DFT results

r2SCAN+D3(BJ) gives the C_{N} defect (next to 4 Hf and 2 Zr) in Hf2Zr2NbN5 [I4mm] (on 1 of 25 sublattice sites) a DOS within ~0.4 eV of E_F of 0.293 states/eV per atom.

PBEsol predicts that the (110) surface of Mg3La4Sc [P4/mmm] (11.0 Å film) (remark: doubtful: the cells may differ in a second way, such as a distortion that only some of them made, so their differences needn't come from the stated change) has an E_vac − E_F of 3.02 eV.

HSE06 predicts that Cd substituting for Pd (10-fold site) in Pd3S [Cmcm] (1 in 24) has a DOS within ~0.4 eV of E_F of 0.324 states/eV per atom.

r2SCAN+rVV10 gives SnGeBi4Te8 [P2/m] a computed direct band gap of 0.780 eV.

PBEsol predicts that the N_{i}^{0} defect in In6NP5 [Pmm2] (24 atoms/cell) (remark: doubtful: the moment doesn't fit the electron count, so bands are partly filled on this k-mesh) has a cell spin magnetic moment of 1.111 μ_B and a maximum local spin moment of 0.220 μ_B.

PBEsol predicts that CoAg2Ni6Cu6 [Fmm2] has a magnetic moment per atom of 0.30 μ_B/atom.

PET-OMAD-S (machine-learned potential) predicts that a (110) slab of K3Sb2 [C2/c] (19.3 Å thick) has a surface energy of 0.13 J m-2.

HSEsol predicts that a (100) slab of ordered In0.8Ga0.2P0.6As0.4 [Imm2] (8.3 Å thick) has a computed direct band gap of 1.811 eV.

PET-OMat-S (machine-learned potential) gives BaInAs [Pnma] a volume per atom of 33.2 A^3/atom.

HSEsol predicts that the Ga_{Zn} defect in LaAuZnAs2 [P3m1] (on 1 of 9 sublattice sites) has a DOS within ~0.4 eV of E_F of 0.112 states/eV per atom.

r2SCAN+rVV10 gives W7Ni6 [R-3m] an enthalpy of formation of 0.03 eV/atom.

BEEF-vdW gives the B_{i}^{0} defect in MnIr3 [I4/mmm] (32 atoms/cell) a DOS within ~0.4 eV of E_F of 0.924 states/eV per atom, a spin polarization near E_F of -1.86 %, a cell spin magnetic moment of 1.024 μ_B and a maximum local spin moment of 2.789 μ_B.

PBEsol predicts that the (001) surface of AgZn4 [Immm] (13.6 Å film) has a surface energy of 1.27 J m-2.

PBEsol gives the (010) surface of TiNb2Mo3 [Cmm2] (6.8 Å film) a computed bandgap of 0.00 eV.

HSE06 predicts that the V_{Sr}^{0} defect in SrRu2SiP [I4mm] (25 atoms/cell) has a DOS within ~0.4 eV of E_F of 0.383 states/eV per atom.

HSE06 gives the V_{Sc}^{0} defect in Sc2HfIr9 [P4/mmm] (24 atoms/cell) a DOS within ~0.4 eV of E_F of 0.603 states/eV per atom.

BEEF-vdW predicts that a thin film exposing the (10-10) face of RbVBr3 (around 13 angstroms thick, outermost rubidium swapped out for cesium) has an electron affinity (EA) of 2.22 eV.

PBEsol predicts that IrRhP4 [Pc] has a volume per atom of 15.0 A^3/atom.

r2SCAN gives a (11-20) slab of InCdTiCl6 [P312] (6.6 Å thick) a computed bandgap of 1.05 eV.

PBEsol predicts that a (100) slab of Ti3MoN2 [C2/m] (4.2 Å thick) has an E_vac − E_F of 3.28 eV.

HSE06 predicts that a neutral As-on-Ga antisite (site 1 of 4) in Ga2AlN2As [Pm] (24-atom cell) has a DOS within ~0.4 eV of E_F of 0.036 states/eV per atom.

PET-MAD-S 1.6 (machine-learned potential) predicts that YTaN2 [Pnma] (remark: without LO-TO splitting) has a highest Γ-point phonon frequency of 672 cm-1.

r2SCAN+SOC gives a (010) slab of Au2SnBi2 [P21/m] (4.3 Å thick) (remark: doubtful: it includes the strain energy of another functional's geometry) a surface energy of 0.29 J m-2.

SCAN gives Nb2MoGe2 [P4/mbm] (remark: doubtful: it includes the strain energy of another functional's geometry) an enthalpy of formation of -0.38 eV/atom.